DFT results

crystal & space group & case & theory & remark & effective mass of electrons [m₀] \\
\hline
MgCdZnO3 & Cm & - & GGA-PBEsol & - & 0.17 \\
SnBiSbTe4 & C2/m & sheet, 1 layer & r²SCAN & - & 0.13 \\
ScAlCl₆ & R3̄, no. 148 & - & GGA-PBE & - & 1.31 \\
Sn3S2Se4 & Cm & - & LDA & - & 0.26 \\
ordered ZnSn₀.₂₅Ge₀.₂₅Si₀.₅N₂ & P1, no. 1 & - & GGA-PBE & - & 0.21 \\
Sb3As5O12 & P1 & - & rSCAN & - & 1.01 \\
LaYSc₂O₆ & Cm, no. 8 & - & LDA & - & 1.36 \\
PbV₂O₆ & C2/m, no. 12 & sheet, 1L & rev-vdW-DF2 & doubtful & 6.28 \\
AgInGe2O6 & R-3 & - & AM05 & - & 0.30 \\
Cs2LaYZn2Te6 & C2/m & - & GGA-PBE & - & 0.35 \\
ordered SnTe₀.₂₅S₀.₇₅Se & P3m1, no. 156 & - & r2SCAN+D3(BJ) & - & 0.39 \\
2H-WTe2 & P63/mmc & sheet, 4 layers & LDA (VWN) & - & 0.44 \\
ordered Cs₀.₅Rb₁.₅LiInCl₆ & R3m, no. 160 & - & GGA-PBEsol & - & 0.68 \\
PbGeSi₄N₈ & Pm, no. 6 & - & GGA-PBEsol & - & 0.51 \\
ordered Ga₀.₆Al₀.₄P₀.₆As₀.₄ & Imm2, no. 44 & - & GGA-PBE & doubtful & 0.45 \\
LuScY2O6 & Cm & - & r2SCAN+D3(BJ) & - & 1.65 \\